At the PBE+D3(BJ) level, an iodine-for-tellurium substitution (site 3 of 4) in Nb3 Se4 Te4 V1 (P3m1, no. 156) (x_I = 8.33%) shows a density of states within about 0.4 eV of the Fermi level of 0.675 states/eV per atom, a spin polarisation near the Fermi level of -4.42 %, a net spin moment of the cell of 2.525 μB and a largest spin moment on one atom of 0.821 μB.
At the PBE level, an antimony-for-tellurium substitution in K2 Te1 (Fm-3m, no. 225) (site fraction 1/8) (remark: doubtful) shows a net spin moment of the cell of 1 μB.
According to SevenNet-0 (machine-learned potential), TiCoNi2Al2 (P3m1) has a lowest optical phonon at the zone centre (negative if imaginary) of 95.19 cm⁻¹.
At the r2SCAN+rVV10 level, the (100) surface of Bi2Se3 (Pnma) (5.8 Å film) shows an ionization potential of 5.65 eV.
According to PET-OMat-S+D3(BJ) (machine-learned potential), Mg3 N6 Si2 Sn1 (P31m, no. 157) has a formation energy of -0.85 eV per atom.
According to GFN1-xTB (tight binding), a sheet of NbWS4 has a density of states within about 0.4 eV of the Fermi level of 0.566 states/eV per atom.
According to r²SCAN, zinc-blende GaP (remark: doubtful: it includes the strain energy of another functional's geometry) has a formation energy of -0.52 eV per atom. In the lab, it shows a formation enthalpy of -102.5 kJ/mol, or -0.5312 eV/atom (zincblende, 300 K).
According to rev-vdW-DF2, Pt1 S2 Se2 Zr1 (Pm, no. 6) has a mean spacing of the layers of 5.915 Å.
According to PBE+D3, Cu1 Se1 (Pmmn, no. 59) (remark: doubtful: it includes the strain energy of another functional's geometry) has a formation energy of -0.03 eV per atom. In the lab, Cu1 Se1 (P63/mmc) shows a formation enthalpy of -39.5 kJ/mol (298 K).
At the PBE+D3(BJ) level, the (010) Cd2 O4 Sn1 surface (Pbam, no. 55) (t_film = 10.0 Å) shows an ionization potential of 5.88 eV.
At the PET-OMAD-S+D3(BJ) (machine-learned potential) level, the (11-20) surface of MgZn3S2Se2 (P3m1) (4.0 Å film) shows a surface energy of 0.58 J/m².
At the PBE level, Mg1 O6 V2 (C2/m, no. 12) shows a calculated smallest direct gap of 2.627 eV.